- H-covered 4H-SiC(11-20), reaction Al(CH3)3(g) + H* → Al(CH3)2* + CH4(g) (exchange with a surface group; the two bonds swap partners) at a surface Si atom, 1.07 nm² cell: r²SCAN+rVV10 zero-point correction to the activation barrier (from the adsorbed state) -0.01 eV, zero-point correction to the transition-state energy (relative to the separated reactants) 0.01 eV, zero-point correction to the adsorption energy before reaction 0.03 eV, zero-point correction to the reaction energy (from the separated reactants to the separated products) 0.06 eV
- Al(C2H5)3 adsorbed on Al/Sc-terminated Al3Sc(111) precovered with 3.4 N(CH3)2 per nm², 1.16 nm² cell: rev-vdW-DF2 (remark: a rough estimate, and no saddle) energy to press the molecule through the layer, relative to the gas 0.37 eV
- a-GaZnO (Ga:Zn = 1:5), Zn atom (with a share of the trapped electrons; neighbours O at 1.96, 1.98 and 2.23 Å; nearest metal Zn at 2.42 Å; 2.22 Å from the defect) at interstitial H (charge -1; as a hydroxyl; nearest metals Zn at 2.2 Å, Zn at 2.3 Å, Zn at 2.3 Å, Zn at 2.4 Å and Zn at 2.5 Å): LAK ΔSCF on r²SCAN geometries (remark: not checked against measurements; a learned potential made the glass; it may ionize in a larger cell; metals trap two of the electrons, and in HSE06 such forms are almost never as stable as charge +1; without the cell's charged background, about 0.2 eV higher per unit of positive charge) core-level Zn 2p binding-energy shift (relative to its element's mean in the defect-free film) -0.10 eV
- α-cristobalite SiO2(101) with 4.9 × 10¹⁴ NH2 cm⁻², etch step (*O)3Si(NH2) + H2O(g) → (*O)3Si(OH) + NH3(g) (H2O replacing NH2), cell area 1.63 nm²: HSE06-D3(BJ)//r²SCAN+rVV10 with a CCSD(T) cluster correction (remark: not checked against measurements; a better way to the gas may need less; the surface is metastable, as it has a lower form) desorption energy of the gaseous product 0.26 eV
- anatase titania [I4_1/amd], Cr incorporated on the Ti sublattice (Cr(Ti)), total magnetic moment 2 μB for q = +2 and 1 μB for q = +1: HSE06 hybrid DFT (remark: the same atoms are lower as another defect; the spin is unsure; from an extrapolated curve; such values missed their lab check) relaxation energy (charge +2, from the geometry of charge +1) 1.14 eV, Huang Rhys factor (charge +2, from the geometry of charge +1) 26
- OH-terminated m-ZrO2(001) (7.5 bridging OH nm⁻²), surface Zr atom (bonded to 6 O, and to O of the adsorbate; 1.1 Å below the adsorbate-free surface's top heavy atom) beside the adsorbed product of the step O-HfCl3* + H2O → O-HfCl2(OH)* + HCl (earlier: HfCl4 binds at O-H and loses Cl as HCl), coverage = 0.93/nm2: HSE06 ΔSCF on r²SCAN+rVV10 geometries (remark: its lab check passed, but had no case like this; its calibration, in a metal, may not carry over; the product may have lower forms; less sure for a transition metal in a compound) core-level Zr 3d5/2 binding energy (from the vacuum level of the adsorbate-free surface, calibrated to one measured line) 186.94 eV
- Cr at the Σ13 (31-40)[0001] symmetric tilt grain boundary in hcp Ru, one solute atom per 0.83 nm²: r2SCAN meta-GGA (remark: only its sign was checked against measurements; the host has moments that may be an artifact) Rice-Wang change in the work of separation per solute atom (negative if embrittling) (solute at its most stable site on either fracture surface) -0.31 eV, change in the work of separation per area (solute at its most stable site on either fracture surface) -0.06 J/m²
- aluminium [Fm-3m], random distribution of Hf on the Al sublattice, 12.0 for every 100 atomic sites of the perfect crystal: GGA-PBEsol shortest distance from Hf to the nearest Hf 2.88 Å, shortest distance from Hf to the nearest Al 2.78 Å, shortest distance from Al to the nearest Al 2.72 Å
- pristine tantalum (110) substrate, surface Ta atom (bonded to 10 Ta, and to O and C of the adsorbate; 0.1 Å above the adsorbate-free surface's top heavy atom; one of 5 alike) beside the adsorbed product of the step Mo(CO)6 → Mo(CO)5* + CO*, coverage = 0.81/nm2: r²SCAN ΔSCF on r²SCAN+rVV10 geometries (remark: its lab check passed, but had no case like this; the product may have lower forms) core-level Ta 4f7/2 binding energy (from the Fermi level, calibrated to one measured line) 22.29 eV, core-level Ta 4f7/2 binding-energy shift (relative to the substrate's own line) 0.73 eV, initial-state part of the Ta 4f7/2 shift (relative to the substrate's own line) 0.78 eV, final-state (screening) part of the Ta 4f7/2 shift (relative to the substrate's own line) -0.05 eV
- Br-covered (15.3 per nm²) rearranged C54-TiSi2(001), starting from the bare surface, 1.57 nm² supercell: r²SCAN+rVV10 (remark: a lower structure may exist; a rebuilt layer, which a real surface needn't reach; r2SCAN+rVV10's magnetism here may be an artefact) number of broken back bonds in the cell 52
- extra Sn atom in porous organosilicate glass (SiCOH) with two methyl groups to three Si, defect charge 0, energetically preferred site of each cell, arithmetic mean over cells: r2SCAN meta-GGA (remark: the glass is a bond-switching model) Bader charge of Sn 0.91 e, net spin moment 0.0 μB
- hafnon (hafnium orthosilicate), interstitial Pd atom (Pd(i)), minimum-energy geometry along the jump path: HSE06 hybrid DFT (remark: not checked against measurements) relaxation volume (charge +2, Fermi level at the valence band top) 11.6 Å³, relaxation volume (charge +2, Fermi level at the conduction band bottom) 19.5 Å³